Calculated properties

## EtOH adsorbed on a free monolayer of WSe2, coverage 0.66 per nm², intact
r2SCAN+rVV10 results
shortest nonbonded distance from adsorbate H to surface Se: 3.05 Å